Simulation summary

Crystal & Space group & System & Functional & Remark & Result & expt. \\
\hline
ZnTe & R3m & - & DFT-PBEsol & - & hole mass (harmonic mean over directions) 0.219 m_e; shear modulus (Hill average) 23.87 GPa; Young's modulus (Hill average) 61.80 GPa; elastic constant C11 84.72 GPa; elastic constant C12 36.74 GPa & ZnTe (F-43m): shear modulus 23.5 GPa, Young's modulus 61.1 GPa; ZnTe (phase not stated): hole mass 0.6 m_e (weighted average) \\
CeSn & Pm-3m & - & DFT-PBEsol & - & net moment 0.64 μB/atom & - \\
Mo2Se3Te & P-1 & P-1 ordering, 41% unlike pairs & MACE-MPA-0 (machine-learned potential) & doubtful: it includes the strain energy of another functional's geometry & energy relative to the Pm order -5.296 meV/atom & - \\
Ca2La2CuAgO8 & Amm2 & - & DFT-r2SCAN & - & density 5.861 g/cm³; mean distance to the nearest neighbour 2.074 Å; lattice constant a 5.512 Å; lattice constant b 5.521 Å; lattice constant c 12.24 Å; mean distance from the Ca site to its first shell of neighbours 2.607 Å & - \\